DFT results

Crystal & System & Method & Result \\
\hline
second transition state in the aqueous cleavage of the Si-P bond of SiH2(OH)-PH2 (a cluster model of phosphorus-doped silicon) by HF2⁻ & 3 further explicit waters, etchant at 1 mol/L, associative path; at this point: Si-P breaks and H transfer & B3LYP-D4/C-PCM & r(Si–P_leaving) 2.572 angstrom; modulus of the imaginary frequency ω$_{i}$ 382 cm-1 \\
the first intermediate in the aqueous oxidation of the Si-P bond of SiH2(OH)-PH2 (a cluster model of phosphorus-doped silicon) by H2O2 & 3 further explicit waters, etchant at 1 mol/L, multistep oxidation; at this point: adduct & B3LYP-D4/C-PCM & r(Si–P_leaving) 2.305 angstrom \\
fourth transition state in the aqueous oxidation of the Si-P bond of SiH2(OH)-PH2 (a cluster model of phosphorus-doped silicon) by peracetic acid & 3 further explicit waters, etchant at 1 mol/L, multistep oxidation; at this point: Si-O forms & B3LYP-D4/C-PCM & r(Si–P_leaving) 2.286 angstrom; modulus of the imaginary frequency ω$_{i}$ 40 cm-1; forming Si–O bond distance 3.200 angstrom; angle of the bond being formed to the leaving-group bond 155 deg \\